* Ta3B4 (Immm): RPBE + Boltzmann transport (remark: the same calculation in r2SCAN missed its lab check) a-axis phonon-limited resistivity at 295 K 8.33 μΩ-cm, electrical resistivity due to phonon scattering at 295 K, current along b 10.9 μΩ-cm, phonon-limited electrical resistivity along c at 295 K 12.1 μΩ-cm, direction-averaged phonon-limited resistivity at 295 K 10.2 μΩ-cm